DFT results

| Formula | Case | Theory | Remark | Result |
|---|---|---|---|---|
| a Si dangling bond (backed by two Si and one O) near the interface of HfO2 on Si(001) | 0.4 Å into the Si from interface 1, the upper (001) face of Si against HfO2, total charge 0, reaction: Si-H + H2O → Si-OH + H2 | HISS | one path at one site in one model; the reactants have a lower arrangement; the start differs between HSE06 and r2SCAN; not checked against measurements | reactant-state energy measured from the neutral passivated site and a gas-phase H<sub>2</sub>O molecule at infinite separation -0.09 eV |
| threefold-coordinated Si atom (O_3≡Si•) near the interface of SiO<sub>2</sub> on Si(001) (model 2) | 2.6 Å into the amorphous SiO2 from interface 1, total charge 0, reaction: Si-F + H2O → Si-OH + HF | HISS | one path at one site in one model; not checked against measurements | reactant-state energy measured from the neutral passivated site and a gas-phase H<sub>2</sub>O molecule at infinite separation -0.16 eV; energy of the transition state with respect to a lone neutral passivated site and a free H<sub>2</sub>O molecule 1.48 eV; FS energy vs. lone neutral passivated center and H<sub>2</sub>O(g) 0.57 eV |
| a Ga dangling bond (backed by three As) near the interface of Al2O3 on In0.5Ga0.5As(110) | 1.2 Å into the In0.5Ga0.5As from interface 1, the upper (110) face of In0.5Ga0.5As against Al2O3, total charge 0, reaction: Ga-H + H2O → Ga-OH + H2 | r²SCAN | one path at one site in one model; not checked against measurements | reactant-state energy measured from the neutral passivated site and a gas-phase H<sub>2</sub>O molecule at infinite separation -0.56 eV; energy of the transition state with respect to a lone neutral passivated site and a free H<sub>2</sub>O molecule 0.26 eV |